Computed values

## CaLa<sub>2</sub>AlO (P4/mmm)
GGA-PBEsol results
single-crystal elastic constant C33: 102.0 GPa
single-crystal elastic constant C44: 45.79 GPa
direction-averaged Drude plasma frequency: 3.085 eV
unscreened plasma energy in the basal plane: 3.288 eV
Drude plasma energy ħω_p along the c axis: 2.630 eV
direction-averaged ρλ: 22.91 10⁻¹⁶ Ω m²

## ordered Hf<sub>0.5</sub>Zr<sub>1.5</sub>Zn (P4mm)
HSE results
single-crystal elastic constant C33: 144.3 GPa
single-crystal elastic constant C44: 102.5 GPa
Poisson's ratio (Voigt–Reuss–Hill average): 0.261
longitudinal wave speed c<sub>L</sub> in a polycrystal: 4.867 km/s
polycrystalline shear wave velocity: 2.769 km/s
Debye temperature from elastic constants: 335.3 K

## Cd2Zn2KAs3 (R-3m)
GGA-PBEsol results
single-crystal elastic constant C33: 57.45 GPa
single-crystal elastic constant C44: 17.57 GPa
Poisson's ratio (Voigt–Reuss–Hill average): 0.323
longitudinal wave speed c<sub>L</sub> in a polycrystal: 3.388 km/s
polycrystalline shear wave velocity: 1.731 km/s
Debye temperature from elastic constants: 200.8 K

## Sn<sub>2</sub>Ge<sub>5</sub>Pb (R3m)
GGA-PBEsol results
single-crystal elastic constant C33: 100.7 GPa
single-crystal elastic constant C44: 23.82 GPa
Poisson's ratio (Voigt–Reuss–Hill average): 0.279
longitudinal wave speed c<sub>L</sub> in a polycrystal: 3.757 km/s
polycrystalline shear wave velocity: 2.080 km/s
Debye temperature from elastic constants: 227.3 K